DFT results

1. gaseous SbF4⁺, singlet, cation of: antimony tetrafluoride: ωB97X-D3(BJ) net Hirshfeld charge on the Sb atom 1.30 e, Hirshfeld atomic charge of each F -0.07 e
2. gaseous SbCl4, name: antimony tetrachloride: ωB97X-D3(BJ) net Hirshfeld charge on the Sb atom 0.54 e, lowest Hirshfeld partial charge on any Cl atom -0.16 e, most positive stockholder (Hirshfeld) charge of any Cl atom -0.11 e, unpaired spin population on antimony from Hirshfeld analysis 0.31, minimum stockholder (Hirshfeld) spin population at an individual Cl atom 0.05, highest Hirshfeld-partitioned spin population at a single Cl center 0.29
3. gaseous SbBr2(NH2)⁺, doublet, cation of: amidodibromoantimony: ωB97X-D3(BJ) net Hirshfeld charge on the Sb atom 0.67 e, Hirshfeld atomic charge of each Br 0.08 e, Hirshfeld charge of the amido ligand 0.16 e, unpaired spin population on antimony from Hirshfeld analysis 0.33, Hirshfeld spin on each Br 0.16, Hirshfeld ρ_spin(NH2) 0.34
4. gaseous Sb(SH)2⁻, singlet, anion of: bis(sulfanyl)antimony: ωB97X-D3(BJ) net Hirshfeld charge on the Sb atom -0.34 e, charge per SH group (Hirshfeld) -0.33 e
5. gaseous Sb(OMe)2, name: dimethoxoantimony: ωB97X-D3(BJ) net Hirshfeld charge on the Sb atom 0.43 e, charge on each OCH3 ligand (Hirshfeld) -0.22 e, unpaired spin population on antimony from Hirshfeld analysis 0.85, spin population per OMe ligand (Hirshfeld) 0.07
6. gaseous SbClBr2⁺, doublet, cation of: dibromochloroantimony: ωB97X-D3(BJ) net Hirshfeld charge on the Sb atom 0.67 e, net Hirshfeld charge on the Cl atom -0.03 e, Hirshfeld atomic charge of each Br 0.18 e, unpaired spin population on antimony from Hirshfeld analysis 0.00, unpaired spin population on chlorine from Hirshfeld analysis -0.01, Hirshfeld spin on each Br 0.50
7. gaseous SbOF3, name: trifluorooxoantimony: ωB97X-D3(BJ) net Hirshfeld charge on the Sb atom 0.95 e, net Hirshfeld charge on the O atom -0.38 e, Hirshfeld atomic charge of each F -0.19 e